Crystal; Functional; Result
the reaction cyclo[C(CH)CHCHCHCH]* + O* → cyclo[C(C)CHCHCHCH]* + OH* on Rh(111); rev-vdW-DF2; "dTS(C-H), breaking bond 1.43 Å; forming H-O bond distance at the TS 1.24 Å; magnitude of the imaginary frequency at the transition state in the rigid-slab approximation 1645 1/cm; transition-state net Bader charge of the adsorbate -0.96 e; ZPE correction to the forward barrier -0.14 eV"
dissociation of adsorbed CCHCHCHCHCC into adsorbed CCCHCHCHCC and H on Mo(110); rev-vdW-DF2; "dTS(C-H), breaking bond 1.53 Å; magnitude of the imaginary frequency at the transition state in the rigid-slab approximation 1016 1/cm; transition-state net Bader charge of the adsorbate -2.71 e; ZPE correction to the forward barrier -0.18 eV"
dissociation of adsorbed C2H2 into adsorbed CHC and H on Ir(111); rev-vdW-DF2; "dTS(C-H), breaking bond 1.48 Å; magnitude of the imaginary frequency at the transition state in the rigid-slab approximation 934 1/cm; transition-state net Bader charge of the adsorbate -0.36 e; ZPE correction to the forward barrier -0.17 eV"
the reaction cyclo[C(CC)CCC(CH2)CHCH]* → cyclo[C(CC)CCC(CH)CHCH]* + H* on Ru(10-15); rev-vdW-DF2; "dTS(C-H), breaking bond 1.57 Å; magnitude of the imaginary frequency at the transition state in the rigid-slab approximation 863 1/cm; transition-state net Bader charge of the adsorbate -1.79 e; ZPE correction to the forward barrier -0.17 eV"